Simulation summary

With ωB97M-V//PBE0-D3(BJ), we obtain for the gas-phase reaction La(allyl)3 → La(allyl)2 + allyl (remark: not checked against measurements) a BDE_298 of 302.3 kJ mol⁻¹, a ΔG (298 K, 1 bar) of 248 kJ mol⁻¹, a ΔG (500 K, 1 bar) of 209 kJ mol⁻¹ and a ΔG (700 K, 1 bar) of 170 kJ mol⁻¹.
With optB88-vdW//rev-vdW-DF2, we obtain for the reaction Ni(Cp)* → Ni(cyclo[CCHCHCHCH])* + H* on Ni/Si-terminated NiSi(111) (remark: this method puts whole depositions too far uphill) a reaction energy E_rxn, non-interacting separate adsorbates of -0.12 eV.
With GGA-PBEsol, we obtain for randomly placed Si atoms on Ir sites in Ir (space group Fm-3m) (5.8 per 100 lattice sites) a DOS at EF of 0.87 states/(eV atom).
Calculations on interstitial Sc (Sc_i) in ScSi (scandium monosilicide) (space group Cmcm) with RPBE + transition-state theory with r2SCAN vibrations (remark: the same calculation in r2SCAN missed its lab check on diffusion in compounds) yield a log10 of the defect diffusion coefficient along the b axis in cm²/s at 300 °C of -13.5.
Calculations on the F-for-O substitution in amorphous Ga-Zn oxide with 1 Ga to every 2 Zn (at an O site originally bonded to Ga at 1.87 Å, Zn at 1.99 Å, Zn at 2.20 Å, Zn at 2.21 Å) with HSE06 (relaxed in HSE06) (remark: a learned potential made the glass; not checked against measurements; one site in one model) yield a (1+/1-) thermodynamic transition level below the conduction band edge of 0.02 eV.
With r2SCAN with semicore states, we obtain for an In atom (bonded to 5 O at 2.08 to 2.28 Å) in In-Ga-Zn oxide (amorphous, 4:1:1 metal atomic ratio) (defect-free, quenched sample 1) (remark: such values missed their lab check, which had only other elements; a learned potential made the glass) a ¹¹⁵In C_Q of -170 MHz.
Calculations on one Xe atom in hydrogenated amorphous carbon (a-C:H) with 36% H (modelled as C96H54) (at one cell's bottleneck, in a ring of 24 C atoms, centred 1.79 Å from the nearest atom of the undisturbed glass, closest contact Xe to H 2.27 Å) with r2SCAN+rVV10 (remark: the glass is a bond-switching model) yield a hop distance over the barrier of 4.7 angstrom, a greatest start-to-end displacement of an atom of the glass matrix in the activated hop of 0.7 angstrom, a single-hop migration barrier from the shallower site (coarser settings) of 2.02 eV and a barrier height of that single hop above the lower of its two minima, at coarser numerical settings of 3.35 eV.
Calculations on the reaction Si2H6(g) → SiH3* + SiH3* (dissociative adsorption) at two neighbouring rebonded atoms at a step's foot (bare Ge and bare Ge) on otherwise H-covered Si(001)-2×1 with rebonded SB steps (4.73 nm² cell) with transition-state theory on rev-vdW-DF2//r2SCAN+rVV10 (remark: r2SCAN+rVV10 missed its lab check on barriers) yield a log10(rate/s⁻¹) per free site from the gas at 1 Torr, 400 °C of 3.3, a log10(rate/s⁻¹) per free site from the gas at 1 Torr, 600 °C of 3.0, a log10(rate/s⁻¹) per free site from the gas at 1 Torr, 800 °C of 2.9, a log10(rate/s⁻¹) per free site from the gas at 1 Torr, 1000 °C of 2.8, a lg(k/s⁻¹), adsorbed state → TS, at 400 °C of 9.4 and a lg(k/s⁻¹), adsorbed state → TS, at 600 °C of 10.0.
Calculations on reacted HCHO (turned into CH3O2 (with OH from the slab, on Al)) on Al2O3 (amorphous, 7.2 surface OH per nm²) (coverage 0.90 per nm²) with r2SCAN on r2SCAN+rVV10 geometries (remark: one small patch, and a learned potential made the glass; the surface is metastable, as it has a lower form; other products may be lower) yield an adsorption-induced vacuum level shift ΔE_vac (relative to the surface without adsorbate) of -0.21 eV.
Calculations on CH2NH* on Al/Sc-terminated Al3Sc(111) with RPBE//rev-vdW-DF2 (remark: the same calculation in rev-vdW-DF2 missed its lab check) yield an E_ads (negative if bound) of -1.31 eV and a formation energy w.r.t. CH4(g) + NH3(g) + H2(g) of 1.15 eV.
Calculations on the dissociation of adsorbed Al(C2H5)2Cl into adsorbed Al(C2H5)Cl and C2H5 on the Al-terminated Al3Ta(110) surface with r2SCAN+rVV10//rev-vdW-DF2 (remark: this method puts whole depositions too far uphill) yield a reaction energy E_rxn, non-interacting separate adsorbates of 0.34 eV.
Calculations on the gas-phase reaction Si(CH3)3(NHSi(CH3)3) + B(OH)(OSiH3)2 → Si(CH3)3(OB(OSiH3)2) + Si(CH3)3(NH2) (second reactant: a molecular model of boron's hydroxyl; surface modeled: silica) with ωB97X-D3(BJ) yield a first reactant's reacting Si–N bond length of 1.73 angstrom, a Si–N Mayer bond order in the first reactant (reacting bond) of 1.08, a q(Si) at the reaction center of reactant 1 (Hirshfeld) of 0.42 e, a length of the reacting H–O bond in the second reactant of 0.96 angstrom and a Mayer bond order of the second reactant's reacting hydrogen–oxygen bond of 0.91.